Computed values

We ran DFT (r2SCAN) on BaVAsO6 (P312) and found that its elastic constant C11 is 231 GPa, its elastic constant C12 is 120 GPa, its elastic constant C13 is 57.4 GPa, its elastic constant C33 is 134 GPa, its elastic constant C44 is 38.0 GPa and its elastic constant C15 is -22.9 GPa.
When Ba3Ag8In3 (C2/m) is calculated with DFT (r2SCAN), the elastic constant C11 is 70.7 GPa, the elastic constant C12 is 41.7 GPa, the elastic constant C13 is 31.7 GPa, the elastic constant C22 is 69.6 GPa, the elastic constant C23 is 40.8 GPa and the elastic constant C33 is 58.4 GPa.
We ran r2SCAN+rVV10 on C17H11NO (P-1) and found that its elastic constant C45 is -3.7 GPa, its elastic constant C46 is 1.6 GPa and its elastic constant C56 is -2.0 GPa.
When Sc2AuSi2 (C2/m) is calculated with DFT (r2SCAN), the elastic constant C11 is 202 GPa, the elastic constant C12 is 91.8 GPa, the elastic constant C13 is 71.2 GPa, the elastic constant C22 is 202 GPa, the elastic constant C23 is 74.8 GPa and the elastic constant C33 is 193 GPa.
We ran DFT (r2SCAN) on Y3PdGe3 (C2/m) and found that its elastic constant C46 is 5.1 GPa.
When Ba3Pd2Sb4 (C2/m) is calculated with r2SCAN+rVV10, the elastic constant C46 is 0.5 GPa.
We ran DFT (r2SCAN) on Hf2FePt (P4/mmm) and found that its elastic constant C11 is 249 GPa, its elastic constant C12 is 132 GPa, its elastic constant C13 is 127 GPa, its elastic constant C33 is 254 GPa, its elastic constant C44 is 53.2 GPa and its elastic constant C66 is 52.9 GPa.
We ran DFT (r2SCAN) on Nb5Pd4P4 (I4/m) and found that its elastic constant C16 is 4.2 GPa.
We ran r2SCAN+U on Ca2NbMoO6 (P21/c) and found that its elastic constant C46 is 6.5 GPa.
When SrMg2Ag (Cmcm) is calculated with DFT (r2SCAN), the elastic constant C44 is 13.5 GPa, the elastic constant C55 is 30.9 GPa and the elastic constant C66 is 22.9 GPa.
We ran DFT (r2SCAN) on Ba4Pd3Pt (Pmm2) and found that its elastic constant C44 is 20.6 GPa, its elastic constant C55 is 15.3 GPa and its elastic constant C66 is 16.9 GPa.
When Sr3IrSn3 (C2/m) is calculated with DFT (r2SCAN), the elastic constant C44 is 30.4 GPa, the elastic constant C55 is 27.2 GPa, the elastic constant C66 is 17.3 GPa, the elastic constant C15 is -0.1 GPa, the elastic constant C25 is 5.0 GPa and the elastic constant C35 is -0.3 GPa.